Simulation summary

W3Ta2MoB2P2 [Pm]; TPSS (remark: doubtful: it includes the strain energy of another functional's geometry); enthalpy of mixing ΔH_mix from the Amm2 end members W3Mo3B2P2 and W3Ta3B2P2: -6.759 meV atom⁻¹
Hf3ZrSe8 [C2/m]; HSE06@PBE; calculated direct band gap: 1.404 eV
InGaSe2, indium-site lead (Pb_In) in a sheet, 1 in 9; r²SCAN+rVV10; largest single-site spin moment (m_max): 0.163 Bohr magnetons
wurtzite AlP [P63mc], (10-10) surface, 6.6 Å film; LDA; calculated direct band gap: 2.049 eV; vs experimental value: bulk AlP (zincblende, F-43m): smallest direct gap = 3.63 eV (at zone centre, extrapolated to 0 K)